According to r2SCAN+rVV10, a vacuum-separated HfO₂ (001) slab containing 4 cation planes and constructed from the antipolar orthorhombic structure (space group Pbca) (clean slab, indexed to a 10.0 × 5.2 × 5.0 Å bulk cell) (remark: not checked against measurements) has a layer-averaged cation Bader charge (cation layer 1 from the surface, mean of top and bottom) of 2.59 e and a layer-averaged cation Bader charge (cation layer 2 from the surface, mean of top and bottom) of 2.65 e.